First-principles data

Task: estimate the DFT (PBEsol) result for a (100)-oriented CoP surface (space group #62) (7.5 Å thick layer).
Answer: electron work function 5.18 eV